Compound; Symmetry; Case; Method; Remark; Result
Al3 B1 N2 P2; #115; -; vdW-DF-C09; -; calculated E_gap 0.37 eV
PbClI; Pnma; -; GW (G₀W₀@r²SCAN); -; calculated direct band gap 3.710 eV
Al6 B1 Ga1 N8; #216; -; PBEsol; doubtful; hole effective mass (harmonic mean over directions) 0.648 m_0
Cu2 S3 Se1 Si1 Sr1; #1; +1.6% biaxial strain in the (001) plane, other dimensions held; LDA; -; calculated direct band gap 1.503 eV